Calculated properties

Q: What does r2SCAN on HSE06 geometries give for an In substitutional paired with a Se substitutional (InSi–SeSi) in diamond cubic Si (charge 0, spin 1/2, about C3v symmetry, nucleus: Si with 4 Si at 2.36 Å, 4.49 Å from the atom with the most spin, mean of 3 alike) (remark: probably depends on the cell's size)?
A: The spin density integrated over the atom's Voronoi cell is 0.001 electrons.

Task: estimate the rev-vdW-DF2 result for the elementary step NH3* → NH2* + H* on NH-covered Mo(321) with 14.4 preadsorbed NH per nm² (slab cell with a surface area of 1.11 nm²) (remark: this method missed its lab check on clean surfaces' barriers; the search may have missed a lower arrangement of the layer).
Answer: activation energy (Ea) relative to the adsorbed reactant state 0.46 eV, activation energy of the reverse reaction from the separately adsorbed products 1.85 eV and ΔEa,app (covered − clean), with gas-phase reference states 0.30 eV

Task: estimate the HSE06 result for interstitial-type Cu defect near the boundary of a SiO2 layer on Si3N4 (0.5 Å into the amorphous SiO2 from interface 2, bonded to 2 N + 2 O at charge +2, bonded to 1 N + 1 O + 2 Si at charge -1) (remark: one site in one model).
Answer: net magnetic moment (spin only) in charge state 0 1 μ_B, Cu–O bond length, the shortest bond of the Cu atom, in charge state 0 1.956 angstrom, atomic charge of Cu in the intrinsic atomic orbital basis, charge state 0 0.81 e and largest atomic Hirshfeld spin population, on Cu, charge state 0 0.35 μ_B

Task: estimate the DD-PBE0 on HSE06 geometries result for a C antisite on the Si site paired with Cl substituting for C (CSi–ClC) in 4H-SiC (P63mc) (4H phase, S = 1/2 center at the C h site and Si k site, net charge 0 e, local symmetry close to Cs).
Answer: sum of C atomic spin populations 0.29 electrons, sum of Cl atomic spin populations 0.02 electrons and sum of Si atomic spin populations 0.69 electrons

Task: estimate the binary-encounter-Bethe (BEB) theory on G0W0 levels//ωB97X-D3(BJ) result for gaseous AsCl2(NHMe) (name: dichloro(methylamino)arsine) (remark: this method missed its lab check).
Answer: peak total electron-impact ionisation cross-section 16.3 Å²

Task: estimate the r2SCAN result for a Ga dangling bond (backed by three N) with added OH near the interface of HfO2 on GaN(0001) (0.7 Å deep in GaN, interface 1, Ga-face (0001) GaN/HfO2) (remark: one site in one model; shallow levels aren't counted; a lower structure may be missing; the passivant also bonds to other atoms; its depth differs with its charge).
Answer: stable charge state across the GaN band gap 0.00 e

Q: What does HSE06 give for C substituting for O paired with Y substituting for Al (CO–YAl) in α-Al2O3 (R-3c) (charge 0, spin 1, about C1 symmetry, nucleus: Al with 5 O at 1.86 to 1.99 Å and 1 C at 1.96 Å, 1.96 Å from the atom with the most spin) (remark: the isotropic part lacks core polarization)?
A: The aluminum-27 A-tensor principal value closest to zero is 14.2 MHz, the ²⁷Al principal hyperfine constant Aii (middle in magnitude) is 15.2 MHz and the principal ²⁷Al hyperfine coupling of largest magnitude is 28.9 MHz.

Task: estimate the r2SCAN result for a Ga atom (bonded to 4 O; 3.71 Å from the defect) at an O vacancy (charge +2; the missing O was bonded to 3 Ga; nearest metals Ga at 2.4 Å, Ga at 2.5 Å, Ga at 2.7 Å, Ga at 3.1 Å and Ga at 3.7 Å) in Ga2O3 in the amorphous state (remark: such values missed their lab check; a learned potential made the glass; includes a lasting rearrangement of the glass).
Answer: ⁷¹Ga quadrupole coupling C_Q (eQV_zz/h) -23.4 MHz and electric field gradient asymmetry parameter 0.10